Simulation summary

| Crystal | Symmetry | System | Theory | Remark | Result |
|---|---|---|---|---|---|
| tetragonal Cd5Sn3 | P4/mmm | in the In5Sn3 lattice | WC | doubtful | density of states N(E) averaged over approximately EF ± 0.2 eV 0.442 states/eV per atom |
| monoclinic Mo2ReS4Se2 | Cm | (001) in-plane biaxial strain of +1.5% | rev-vdW-DF2 | doubtful: the average over energy may be far from the value at the Fermi level itself, and can even change the other way | density of states N(E) averaged over approximately EF ± 0.2 eV 0.625 states/eV per atom |
| orthorhombic TaTi2C | Cmmm | - | LDA | - | density of states N(E) averaged over approximately EF ± 0.2 eV 0.768 states/eV per atom; Fermi velocity averaged over the Fermi surface 2.592 10⁵ m/s |
| rhombohedral Ga4N3P | R3m | under 6 GPa pressure | PBEsol | - | density of states N(E) averaged over approximately EF ± 0.2 eV 0.082 states/eV per atom |
| tetragonal Cu8Co | I4/mmm | - | GAM | - | density of states N(E) averaged over approximately EF ± 0.2 eV 0.634 states/eV per atom; spin polarisation of the electronic states near the Fermi level -45.35 %; maximum atom-resolved spin moment 1.817 μ_B |
| In2Al2PSb3 | P4mm | on the lattice of In2Ga2PSb3 | r2SCAN | - | density of states N(E) averaged over approximately EF ± 0.2 eV 0.443 states/eV per atom |
| A15 V3Pd | - | shear strain of +3.6% between the [110] and [001] directions | r²SCAN+SOC | - | density of states N(E) averaged over approximately EF ± 0.2 eV 1.484 states/eV per atom; elastic strain energy 3.771 meV/atom; σ_shear 2.514 GPa |
| orthorhombic Si2CSn | Pmm2 | under 3 GPa pressure | HSE06 | doubtful: the average over energy may be far from the value at the Fermi level itself, and can even change the other way | density of states N(E) averaged over approximately EF ± 0.2 eV 0.304 states/eV per atom |
| tetragonal Ag2NiAu | P4/mmm | under 4.5 GPa pressure | HSE06 | doubtful: the average over energy may be far from the value at the Fermi level itself, and can even change the other way | density of states N(E) averaged over approximately EF ± 0.2 eV 0.324 states/eV per atom |
| Cr3Si-type Nb3Pt | - | (110) in-plane biaxial strain of -1% | r2SCAN | - | density of states N(E) averaged over approximately EF ± 0.2 eV 1.253 states/eV per atom; elastic strain energy 3.575 meV/atom; mean in-plane stress σ∥ (positive = tensile) -3.474 GPa |
| tetragonal MgPt6Ga | P4/mmm | - | r²SCAN+SOC | - | density of states N(E) averaged over approximately EF ± 0.2 eV 0.675 states/eV per atom |
| tetragonal Ni3C2 | P4/mbm | under 6 GPa pressure | mBEEF | - | density of states N(E) averaged over approximately EF ± 0.2 eV 0.654 states/eV per atom |